{"formula": "orthorhombic Zr3TaN2 (zirconium tantalum nitride)", "sg": "Cmcm, No. 63", "case": "(112) facet", "xc": "r2SCAN", "γ_surf [J m⁻²]": 2.36}
{"formula": "Li2Ge3Te2O13", "sg": "P-3", "xc": "r2SCAN", "formation energy [eV/atom]": -1.54}
{"formula": "tetragonal NbRh4Ge (niobium rhodium germanide)", "sg": "P4/mmm, No. 123", "xc": "r2SCAN", "theoretical density [g/cm3]": 11.20, "E_compound − E_competing phases [meV per atom]": 90, "cohesive energy [eV/atom]": 5.83, "total density of states (TDOS) at EF [per eV per atom]": 0.64}
{"formula": "tetragonal La-Cu-Al compound LaCuAl3", "sg": "I4mm, No. 107", "xc": "r2SCAN", "K0 [GPa]": 86}
{"formula": "hexagonal CuBe3AlO5 (copper beryllium aluminum oxide)", "sg": "P63mc, No. 186", "case": "(11-22) facet", "xc": "r²SCAN+U", "remark": "may be polar", "γ_surf [J m⁻²]": 1.90}
{"formula": "Zn15Sn8GeSi8As32", "sg": "P-4", "xc": "r²SCANh", "volume [Å3/atom]": 23.5}
{"formula": "tetragonal K2MgBr4 (potassium magnesium bromide)", "sg": "I4/mmm, No. 139", "xc": "r²SCAN+rVV10", "shear elastic modulus [GPa]": 10, "modulus of elasticity [GPa]": 25}
{"formula": "cubic Hf3Pt3Sb4 (hafnium platinum antimonide)", "sg": "I-43d, No. 220", "xc": "r2SCAN", "theoretical density [g/cm3]": 12.85, "E_compound − E_competing phases [meV per atom]": 100, "cohesive energy [eV/atom]": 5.42}
{"formula": "cubic Cs4ZnSe3 (cesium zinc selenide)", "sg": "P213, No. 198", "xc": "r²SCAN+rVV10", "calculated lowest direct bandgap [eV]": 2.71}
{"formula": "monoclinic BaYCuSe3 (barium yttrium copper selenide)", "sg": "P21/m, No. 11", "xc": "HSE06", "calculated energy gap [eV]": 1.50}
{"formula": "rhombohedral TiMoC2 (titanium molybdenum carbide)", "sg": "R3m, No. 160", "xc": "r2SCAN", "magnetic moment [μ_B/atom]": 0.00}
{"formula": "tetragonal Pt-Hg compound PtHg(101) surface", "sg": "P4/mmm, No. 123", "case": "slab: large", "xc": "r2SCAN", "H adsorption energy (r2SCAN) [eV]": -0.45, "S adsorption energy (r2SCAN) [eV]": -1.18, "hydrogen adsorption energy minus sulfur adsorption energy with the r2SCAN meta-GGA functional [eV]": 0.73}